Calculated properties

Task: estimate the r2SCAN result for double perovskite strontium yttrium ruthenate (at 600 K).
Answer: 50% thermal conductivity accumulation frequency 61 cm⁻¹ and 90% thermal conductivity accumulation frequency 208 cm⁻¹

Q: What does r2SCAN give for AlCrSe3 in Pnma, no. 62 (at 600 K)?
A: The lattice thermal conductivity κ_L in the a direction is 3.1 W m⁻¹ K⁻¹, the κ_ph ∥ b is 11 W m⁻¹ K⁻¹ and the LTC along the c-axis is 3.2 W m⁻¹ K⁻¹.

Task: estimate the r2SCAN result for LiSr2(CN2)Br3 in Fd-3m, no. 227.
Answer: shortest C–N distance 1.22 angstrom, shortest Sr–N distance 2.57 angstrom and shortest Li–Br distance 2.79 angstrom

Q: What does r2SCAN give for MgZn2O3 in Cc, no. 9?
A: The refractive index for light polarized along the b axis is 1.919, the RI for light linearly polarised in the direction θ = 66° (from z), φ = 0° (from x) is 1.919 and the RI for light linearly polarised in the direction θ = 24° (from z), φ = 180° (from x) is 1.928.

Task: estimate the r2SCAN + SOC result for electrons in Ba3InRhO6 in R-3c.
Answer: thermoelectric power at 300 K and a carrier density of 1e+18 cm⁻³ -400 uV/K, thermoelectric power at 300 K and a carrier density of 1e+19 cm⁻³ -209 uV/K, thermoelectric power at 300 K and a carrier density of 1e+20 cm⁻³ -65 uV/K and thermoelectric power at 300 K and a carrier density of 1e+21 cm⁻³ -14 uV/K

Task: estimate the HSE06 + SOC result for free carriers (electrons) in ScSbO4 in Cmmm, no. 65.
Answer: peak τ-scaled power factor σS²/τ at 300 K 2.6 ×10¹⁰ W/(m K² s), peak τ-scaled power factor σS²/τ at 600 K 7.4 ×10¹⁰ W/(m K² s) and peak τ-scaled power factor σS²/τ at 900 K 14 ×10¹⁰ W/(m K² s)

Task: estimate the r2SCAN result for In4AsP3 in P-43m.
Answer: temperature derivative of the valence band maximum energy at 300 K without thermal expansion 0.12 meV/K, zero-point renormalization of the valence band maximum at fixed lattice parameters 22 meV and valence band edge shift at 300 K (fixed lattice) 48 meV

Task: estimate the r2SCAN+rVV10 result for Sr2ZnBiP in P21/m, no. 11 (at 600 K).
Answer: heat-carrier mean free path (median) 15 nm, median heat-carrier speed 1.7 km/s and thermal-conductivity-weighted median phonon lifetime 7.8 ps

Q: What does r2SCAN give for Na6CdO4 in P42/nmc?
A: The constant-volume specific heat (Cv, 298 K) is 0.765 J/(g K).

Task: estimate the r2SCAN result for CoAs2 in P21/c (remark: By 300 K the gap moves by over half of itself, which is too much for a theory of second order).
Answer: dE_g/dT due to thermal expansion at 300 K -0.08 meV/K, band gap shift due to zero-point lattice expansion -14 meV and band gap shift at 300 K due to zero-point and thermal lattice expansion -30 meV

Q: What does r2SCAN+U give for Ba2LuFeO6 in Fm-3m (at 600 K)?
A: The lattice thermal conductivity (k_L) is 3.6 W m⁻¹ K⁻¹, the k_L (no isotope scattering) is 3.6 W m⁻¹ K⁻¹, the lattice thermal conductivity at a grain size of 100 nm is 2.7 W m⁻¹ K⁻¹, the lattice component of thermal diffusivity is 1.2 mm²/s, the C_V is 2.92 MJ/(m³ K) and the heat-capacity-weighted anharmonic linewidth (% of frequency) is 3.9.

Q: What does r2SCAN give for NaPt2Se3 in P63mc?
A: The peak electromechanical coupling k² of the shear thickness mode is 0.3 %, the maximum e_31,f is 0.08 C/m2 and the maximum piezoelectric energy-harvesting figure of merit (FOM) is 0.05 GPa.

Q: What does r2SCAN give for SrRhRuO6 in P312, no. 149 (at 600 K)?
A: The lattice thermal conductivity (k_L) is 2.8 W m⁻¹ K⁻¹, the k_L (no isotope scattering) is 2.8 W m⁻¹ K⁻¹, the lattice thermal conductivity at a grain size of 100 nm is 2.5 W m⁻¹ K⁻¹, the lattice component of thermal diffusivity is 1.0 mm²/s, the C_V is 2.81 MJ/(m³ K) and the heat-capacity-weighted anharmonic linewidth (% of frequency) is 4.0.

Task: estimate the PBEsol+U result for CuV3O8 in Cm.
Answer: highest polar longitudinal optical phonon frequency 1049 cm⁻¹

Task: estimate the r2SCAN + SOC result for holes in Sr2O(CN2) in R-3m.
Answer: thermoelectric power at 900 K and a carrier density of 1e+18 cm⁻³ 820 uV/K, thermoelectric power at 900 K and a carrier density of 1e+19 cm⁻³ 622 uV/K, thermoelectric power at 900 K and a carrier density of 1e+20 cm⁻³ 424 uV/K and thermoelectric power at 900 K and a carrier density of 1e+21 cm⁻³ 232 uV/K

Q: What does r2SCAN+U give for alpha-cobalt(II) pyrophosphate?
A: The root-mean-square displacement of oxygen atoms along a at 298 K is 0.088 angstrom, the b-axis RMS displacement of O at 298 K is 0.086 angstrom and the u_rms,∥c(O, 298 K) is 0.095 angstrom.

Task: estimate the r2SCAN result for Ag2O(SO4) in C2/m.
Answer: first moment of the normalized silver partial phonon density of states 134 cm⁻¹, first moment of the normalized sulfur partial phonon density of states 639 cm⁻¹ and first moment of the normalized oxygen partial phonon density of states 458 cm⁻¹

Q: What does r2SCAN give for Ba7SrTi8O24 in I4mm, no. 107?
A: The percent change in lattice parameter a per 1% change in volume is 0.12 and the linear strain along c (%) per 1% increase in volume is 0.76.

Q: What does r2SCAN give for CuCd2GaS4 in Cm, no. 8 (at 300 K)?
A: The lattice thermal conductivity along the a axis within a single 100 nm grain is 1.3 W m⁻¹ K⁻¹, the lattice thermal conductivity along the b axis within a single 100 nm grain is 2.0 W m⁻¹ K⁻¹ and the lattice contribution to the thermal conductivity along c within one grain of size 100 nm is 1.3 W m⁻¹ K⁻¹.

Q: What does r2SCAN+rVV10 give for CdZnSe2 in Pmn21, no. 31?
A: The F_vib(50 K) is 24 meV atom⁻¹, the F_vib(100 K) is 18 meV atom⁻¹, the F_vib(200 K) is -6 meV atom⁻¹, the F_vib(298 K) is -42 meV atom⁻¹, the F_vib(600 K) is -196 meV atom⁻¹ and the F_vib(1000 K) is -459 meV atom⁻¹.

Q: What does PBEsol + SOC give for CaLaSn2 in Amm2, no. 38?
A: The phonon energy at 50% accumulation of the 77 K electrical resistivity is 11 meV.

Task: estimate the r2SCAN+U result for Cd2FeGeO4 in P1, no. 1 (at 300 K).
Answer: wavenumber below which modes carry 50% of the heat in a polycrystal with 100 nm grains 46 cm⁻¹ and wavenumber below which modes carry 90% of the heat in a polycrystal with 100 nm grains 187 cm⁻¹

Task: estimate the r2SCAN result for NiCuSb2 in P-3m1, no. 164.
Answer: ħω_max 29 meV

Q: What does r2SCAN give for Nd5Sb3 in P63/mcm, no. 193?
A: The phonon energy at 50% accumulation of the 77 K electrical resistivity is 10 meV.